Simulation summary

| Formula | Symmetry | System | Method | Remark | Result | experiment |
|---|---|---|---|---|---|---|
| ordered ZrS0.5Se0.5Te | P3m1, trigonal | - | PBEsol | - | electronic density of states near the Fermi level (within about 0.2 eV) 0.493 states/eV per atom | - |
| B2 PdMn | - | - | HISS | not the ground state | electronic density of states near the Fermi level (within about 0.2 eV) 0.354 states/eV per atom; spin polarization near the Fermi level -23.14 %; largest single-site spin moment (m_max) 4.564 μB | PdMn (P4/mmm): ordered moment 4.4 μB (for Mn, neutron diffraction) |
| ScRuZn2 | I4/mmm | on the lattice of YRuZn2 | rev-vdW-DF2 | - | electronic density of states near the Fermi level (within about 0.2 eV) 0.465 states/eV per atom; mean Fermi velocity ⟨vF⟩ 5.289 10⁵ m/s | - |
| LaPd4Zn | Cmmm | - | r²SCAN | - | electronic density of states near the Fermi level (within about 0.2 eV) 0.324 states/eV per atom | - |
| NiZr2Ge | P21/m, monoclinic | - | HSEsol | - | electronic density of states near the Fermi level (within about 0.2 eV) 0.629 states/eV per atom | - |
| LaCaS2 | R-3m, rhombohedral | at the lattice parameters of CaYS2 | rev-vdW-DF2 | - | electronic density of states near the Fermi level (within about 0.2 eV) 0.314 states/eV per atom; mean Fermi velocity ⟨vF⟩ 6.861 10⁵ m/s | - |
| Rh3V | Pm-3m, cubic | uniaxial strain ε = +2.4% along [001] | optB88-vdW | - | electronic density of states near the Fermi level (within about 0.2 eV) 0.663 states/eV per atom; mean Fermi velocity ⟨vF⟩ 4.577 10⁵ m/s; elastic strain energy 7.178 meV per atom; uniaxial tensile stress (negative in compression) 7.152 GPa | - |
| PdPt3 | I4/mmm | on the lattice of PdCu3 | r²SCAN+SOC | - | electronic density of states near the Fermi level (within about 0.2 eV) 1.188 states/eV per atom; mean Fermi velocity ⟨vF⟩ 3.864 10⁵ m/s | - |
| Ir3Ru3MoTa | P-6m2, hexagonal | - | BLYP | - | electronic density of states near the Fermi level (within about 0.2 eV) 0.758 states/eV per atom | - |
| Pt3Al | Fm-3m | - | PBEsol+SOC | - | electronic density of states near the Fermi level (within about 0.2 eV) 0.680 states/eV per atom | - |
| CuNb5 | P4/mmm, tetragonal | - | r²SCAN+SOC | - | electronic density of states near the Fermi level (within about 0.2 eV) 0.981 states/eV per atom | - |
| CuRhIrTi | F-43m, cubic | - | HSE12s | - | electronic density of states near the Fermi level (within about 0.2 eV) 0.435 states/eV per atom; mean Fermi velocity ⟨vF⟩ 6.424 10⁵ m/s | - |
| AlCu3Ba2 | Cm, monoclinic | - | PBEsol+D3(BJ) | - | electronic density of states near the Fermi level (within about 0.2 eV) 0.678 states/eV per atom | - |
| 1T-titanium disulfide | P-3m1, trigonal | +2.4% shear, axes [1-100] and [11-20] | r²SCAN+rVV10 | - | electronic density of states near the Fermi level (within about 0.2 eV) 0.071 states/eV per atom; elastic strain energy 2.147 meV per atom; shearing stress (τ) 1.475 GPa | - |
| LaZnGa | P63/mmc | - | r²SCAN | - | electronic density of states near the Fermi level (within about 0.2 eV) 0.525 states/eV per atom; direction-averaged Drude plasma frequency 2.776 eV; Drude plasma frequency for light polarized in the basal plane 3.108 eV; intraband plasma frequency ωp (E ∥ c) 1.947 eV; mean ρ0 × λ over crystal directions 31.37 10⁻¹⁶ Ω m²; resistivity–mean free path product in the basal plane 29.58 10⁻¹⁶ Ω m² | - |
| SnHgCdMgO4 | Cm, monoclinic | - | mBEEF | - | electronic density of states near the Fermi level (within about 0.2 eV) 0.090 states/eV per atom | - |
| ReWS3Te | P3m1, trigonal | +3.38% shear, axes [0001] and [1-100] | optB88-vdW | - | electronic density of states near the Fermi level (within about 0.2 eV) 0.404 states/eV per atom; elastic strain energy 0.775 meV per atom; shearing stress (τ) 0.353 GPa | - |
| vanadium dioxide (VO2) | Fm-3m, cubic | at the lattice parameters of CrO2 | PBEsol | - | electronic density of states near the Fermi level (within about 0.2 eV) 0.630 states/eV per atom; mean Fermi velocity ⟨vF⟩ 1.529 10⁵ m/s; spin polarization near the Fermi level 100 %; largest single-site spin moment (m_max) 1.103 μB | - |
| AgPdYMg | F-43m, cubic | - | r²SCAN | - | electronic density of states near the Fermi level (within about 0.2 eV) 0.617 states/eV per atom; mean Fermi velocity ⟨vF⟩ 6.352 10⁵ m/s; direction-averaged Drude plasma frequency 6.149 eV; mean ρ0 × λ over crystal directions 9.239 10⁻¹⁶ Ω m² | - |
| Cu4CaP2 | R-3m, rhombohedral | at the lattice parameters of CaCu4As2 | HSE06 | - | electronic density of states near the Fermi level (within about 0.2 eV) 0.062 states/eV per atom | - |
| MgNbTi2 | P4/mmm, tetragonal | - | r²SCAN | - | electronic density of states near the Fermi level (within about 0.2 eV) 1.238 states/eV per atom; mean Fermi velocity ⟨vF⟩ 2.652 10⁵ m/s; direction-averaged Drude plasma frequency 4.035 eV; Drude plasma frequency for light polarized in the basal plane 4.279 eV; intraband plasma frequency ωp (E ∥ c) 3.494 eV; mean ρ0 × λ over crystal directions 10.17 10⁻¹⁶ Ω m² | - |
| CuNiAgTa | I-4m2, tetragonal | - | optB88-vdW | - | electronic density of states near the Fermi level (within about 0.2 eV) 1.002 states/eV per atom; mean Fermi velocity ⟨vF⟩ 2.016 10⁵ m/s | - |
| Ag2InSb | Pmmm, orthorhombic | - | OFR2 | doubtful: it relaxed to a cell whose proportions differ from the given one's by over 8% | electronic density of states near the Fermi level (within about 0.2 eV) 0.405 states/eV per atom; mean Fermi velocity ⟨vF⟩ 8.704 10⁵ m/s | - |
| Rh5Ag2 | I4/mmm, tetragonal | +3% strain along [001], no Poisson relaxation | PBEsol | - | electronic density of states near the Fermi level (within about 0.2 eV) 1.174 states/eV per atom; elastic strain energy 10.90 meV per atom; uniaxial tensile stress (negative in compression) 7.713 GPa | - |